Calculated properties

At the DFT-r2SCAN level, Ar at the bcc Mo Σ13 (431)[-111] symmetric tilt boundary (Γ = 1/1.01 atoms/nm²) (remark: not checked against measurements) shows a free-surface segregation energy from a substitutional site in bulk Mo (negative if bound) (solute left where the cleavage finds it) of -7.19 eV.